Computed values

| formula | symmetry | system | experimental value | theory | remark | result |
|---|---|---|---|---|---|---|
| PdRh | R-3m | (1,1) superlattice | - | AM05 | - | volume 14.0 Å³/atom |
| ZrTiTa2Si3Ge | Pm | (1,1) superlattice | - | PET-MAD-S 1.6 (machine-learned potential) | - | shear modulus (Hill average) 76.63 GPa; Young's modulus (Hill average) 196.0 GPa; highest zone-centre vibration of the computed cell 433.2 cm⁻¹; Poisson's ratio (Hill average) 0.279; longitudinal speed of sound in a polycrystal 5.498 km/s; transverse speed of sound in a polycrystal 3.046 km/s |
| WSe2 (tungsten(IV) selenide) | - | two-dimensional structure, bilayer, parallel stacking, Se over W | - | PBE+D3(BJ) | - | lattice constant a 3.282 Å; mean distance to the nearest neighbour 2.535 Å; height between the outermost atoms 9.773 Å; spacing of the two layers' centres 6.403 Å |
| BaSrTiSnO6 | P4/mmm | (2,2) superlattice | - | rigid-ion Morse (force field) | - | elastic constant C44 106.6 GPa |
| alpha-wolfram | - | - | band gap 0 eV (a metal, no gap) | DFT-PBEsol | - | theoretical band gap 0.00 eV |
| ZrSnSe2S2 | Cmm2 | (4,4) superlattice | - | DFT-PBEsol | - | density of states within about 0.4 eV of the Fermi level 0.211 states/eV per atom |
| LaAg2 | P6/mmm | - | - | r²SCAN+D3(BJ) | - | volume 23.9 Å³/atom |
| CdHgZn2S2Se2 | P3m1 | (3,3) superlattice | - | DFT-PBEsol | - | volume 23.7 Å³/atom |
| HfTiPd2Cd2Zn2 | Pmm2 | 1 + 1 superlattice | - | PET-MAD-S 1.6 (machine-learned potential) | doubtful | shear modulus (Hill average) 33.38 GPa; Young's modulus (Hill average) 91.21 GPa; Poisson's ratio (Hill average) 0.366; longitudinal speed of sound in a polycrystal 4.031 km/s; transverse speed of sound in a polycrystal 1.852 km/s; elastic Debye temperature 241.8 K |
| HfTaNb2C4 | P-6m2 | (2,2) superlattice | - | DFT-PBEsol | doubtful: it includes the strain energy of another functional's geometry | formation energy -0.54 eV/atom |
| GaP (gallium monophosphide) | R-3m | - | GaP (F-43m): band gap 2.35 eV | DFT (LDA) | - | theoretical band gap 0.75 eV |
| Sb2Se3 (diantimony triselenide) | - | two-dimensional structure, bilayer, parallel stacking, Se above subsurface Se | - | revPBE+D3(BJ) | - | electron affinity 4.76 eV |
| TiGaAl2Sb2As2 | Pmm2 | 4 + 4 superlattice | - | DFT-PBE | - | net magnetic moment 0.12 μB/atom |
| WTe2 (tungsten(IV) telluride) | - | two-dimensional structure, bilayer, 180° twist, Te on top of W | - | WC | - | theoretical smallest direct gap 1.058 eV |
| MnBi2Te4 | - | two-dimensional structure, bilayer, parallel stacking, Te over Bi | - | r²SCAN+rVV10 | - | largest spin moment on one atom 4.332 μB |
| In6PNAs4 | Pmm2 | (1,1) superlattice | - | SevenNet-l3i5 (machine-learned potential) | - | bulk modulus 52 GPa |
| InGaSSe | - | sheet, two layers, turned 180°, Se over S | - | PBEsol+D3 | - | theoretical band gap 1.27 eV |
| Au2Bi2PNCl2 | R3m | (2,2) superlattice | - | vdW-DF-cx | doubtful: it includes the strain energy of another functional's geometry | formation energy 0.22 eV/atom |
| WTeO6 | R-3 | (1,1) superlattice | - | DFT-PBEsol | - | volume 12.3 Å³/atom |
| CaFeO2 | P4/mmm | - | - | DFT-PBE | - | net magnetic moment 0.71 μB/atom |
| RbNaLi2Se4 | P-6m2 | 3 + 3 superlattice | - | DFT-PBEsol | - | volume 25.1 Å³/atom |
| WS2 (tungsten(IV) sulfide) | - | two-dimensional structure, parallel bilayer, S-on-S stacking | - | PBE+D3(BJ) | - | binding energy of the two layers 0.359 J/m² |
| InGaSe2 | - | two-dimensional structure, bilayer, parallel stacking, Se over In | - | PBE0@PBE | - | theoretical band gap 2.28 eV |
| Pb2FeSe2Te | P3m1 | - | - | PET-OMat-S (machine-learned potential) | - | elastic constant C44 29.76 GPa; highest zone-centre vibration of the computed cell 148.6 cm⁻¹ |